Q: What does r²SCAN+rVV10 give for hexagonal Bi2In6Rh (No. 189)?
A: The zz component of the Rh electric-field-gradient tensor in its principal axis system is 3.60 ×10²¹ V/m², the EFG asymmetry parameter η at the Rh site is 0.00, the zz component of the Bi electric-field-gradient tensor in its principal axis system is -8.79 ×10²¹ V/m², the EFG asymmetry parameter η at the Bi site is 0.00, the absolute value of the nuclear quadrupole coupling constant of bismuth is 89.7 MHz and the highest NQR transition frequency for Bi is 15.0 MHz.

Task: estimate the r2SCAN meta-GGA result for tetragonal SnSrLi2S4 (No. 121).
Answer: zz component of the Li electric-field-gradient tensor in its principal axis system 0.21 ×10²¹ V/m², EFG asymmetry parameter η at the Li site 0.00, absolute value of the nuclear quadrupole coupling constant of lithium 0.199 MHz, highest NQR transition frequency for Li 0.100 MHz, zz component of the Sr electric-field-gradient tensor in its principal axis system 0.29 ×10²¹ V/m² and EFG asymmetry parameter η at the Sr site 0.00

Task: estimate the r²SCAN+rVV10 result for monoclinic ZrNp2K3S6 (No. 12).
Answer: zz component of the Zr electric-field-gradient tensor in its principal axis system 1.70 ×10²¹ V/m², EFG asymmetry parameter η at the Zr site 0.59, absolute value of the nuclear quadrupole coupling constant of zirconium 7.25 MHz and highest NQR transition frequency for Zr 2.05 MHz

Task: estimate the r2SCAN meta-GGA result for rhombohedral BaP2TeS8 (No. 148).
Answer: zz component of the Ba electric-field-gradient tensor in its principal axis system 2.41 ×10²¹ V/m², EFG asymmetry parameter η at the Ba site 0.00, absolute value of the nuclear quadrupole coupling constant of barium 13.7 MHz, highest NQR transition frequency for Ba 6.86 MHz, zz component of the P electric-field-gradient tensor in its principal axis system -1.95 ×10²¹ V/m² and EFG asymmetry parameter η at the P site 0.00